First-principles data

N at the O position (N_{O}) (site 1 of 4) in monoclinic Na2ZnGeO4 (space group Pc, No. 7) (1 out of 16) was studied in r2SCAN-L, where its cell spin magnetic moment equals 1 μB and its maximum local spin moment equals 0.582 μB.
rhombohedral Ru6Pt (space group R-3m, No. 166) was studied in r2SCAN+SOC (remark: doubtful: it includes the strain energy of another functional's geometry), where its enthalpy of formation equals 0.09 eV per atom.